Simulation summary

With B3LYP-D4/C-PCM, we obtain for the fourth transition state in the aqueous cleavage of the Si-O bond of Si(OH)2F-OH by water (helped by H3PO4) (3 further explicit waters, etchant at 1 mol/L, associative path; at this point: Si-O breaks) an internuclear distance of the scissile Si–O bond to the leaving group of 2.228 Å and an imaginary-mode frequency ν_i (magnitude) of 139 cm-1.

Calculations on the first transition state in the aqueous cleavage of the Si-O bond of Si(CH3)2(OH)-OH (a cluster model of a low-k organosilicate) by OH⁻ (3 further explicit waters, etchant at 1 mol/L, associative path; at this point: Si-O forms) with B3LYP-D4/C-PCM yield an internuclear distance of the scissile Si–O bond to the leaving group of 1.683 Å, an imaginary-mode frequency ν_i (magnitude) of 141 cm-1, a forming Si–O bond distance of 2.402 Å and an angle between the forming bond and the leaving-group bond of 79 degrees.

With B3LYP-D4/C-PCM, we obtain for the first transition state in the aqueous cleavage of the Si-O bond of Si(OH)3-OSi(CH3)3 (a cluster model of a silylated oxide or low-k film) by water (3 further explicit waters, in pure water, associative path; at this point: Si-O forms and 2 H transfers) an internuclear distance of the scissile Si–O bond to the leaving group of 1.726 Å, an imaginary-mode frequency ν_i (magnitude) of 698 cm-1, a forming Si–O bond distance of 1.811 Å and an angle between the forming bond and the leaving-group bond of 178 degrees.

Calculations on the transition state of the gas-phase ligand exchange SiH2(OCH3)2 + SiH4 → SiH3OCH3 + SiH3OCH3 (singlet path) with ωB97X-D3(BJ) yield a d(Si–O) of the breaking bond of 1.74 Å, a Si-O Mayer bond order (breaking bond) of 0.76, a d(Si–H) of the breaking bond of 1.63 Å, a Si-H Mayer bond order (breaking bond) of 0.56, a forming Si–H bond length of 1.79 Å and a MBO of the forming Si–H bond of 0.37.

Calculations on the intermediate in the aqueous cleavage of the Si-O bond of Si(OH)3-OPO(OH)2 (a cluster model of phosphosilicate glass) by OH⁻ with N(CH3)4⁺ (3 further explicit waters, etchant at 1 mol/L, its parts already together, associative path; at this point: adduct) with B3LYP-D4/C-PCM yield an internuclear distance of the scissile Si–O bond to the leaving group of 1.825 Å.

Calculations on the aqueous Si–O cleavage intermediate of SiF3-OSi(OH)3 (cluster model for SiO2) with OH⁻ as the attacking species (no further explicit waters, etchant at 1 mol/L, associative path; at this point: adduct) with B3LYP-D4/C-PCM yield an internuclear distance of the scissile Si–O bond to the leaving group of 1.661 Å.

With B3LYP-D4/C-PCM, we obtain for the second intermediate in the aqueous cleavage of the Si-O bond of Si(OH)3-OSi(CH3)3 (a cluster model of a silylated oxide or low-k film) by water (helped by H3PO4) (3 further explicit waters, etchant at 1 mol/L, associative path; at this point: adduct) an internuclear distance of the scissile Si–O bond to the leaving group of 1.923 Å.

Calculations on the second transition state in the aqueous cleavage of the Si-O bond of Si(OH)-O at a corner of the cube Si8O12, whose other corners bear H (a cluster model of SiO2) by acid hydrolysis with H3O⁺ (3 further explicit waters, etchant at 1 mol/L, associative path; at this point: 2 H transfers) with B3LYP-D4/C-PCM yield an internuclear distance of the scissile Si–O bond to the leaving group of 1.839 Å and an imaginary-mode frequency ν_i (magnitude) of 480 cm-1.